Simulation summary

HSE06 predicts that Au on the Si site (Au$_{Si}$) in beta-silicon nitride (net spin 2 μB at charge +1 and 1 μB at charge 0) (remark: the spin is unsure; such energies were too low in their lab check) has an E$_{em}$ for electron capture at q = +1 (vertical, if radiative) of 4.79 eV and a vertical photoionisation energy for hole release from charge state +1 of 0.98 eV.
optB86b-vdW on r2SCAN geometries gives vacancy-mediated Si self-diffusion in tantalum disilicide (P6$_2$22) (self-diffusion) (remark: not checked against measurements; activation energies built on it missed their lab check) a migration energy in the (001) plane of 0.68 eV and an upper bound on the 3D migration barrier of 0.79 eV.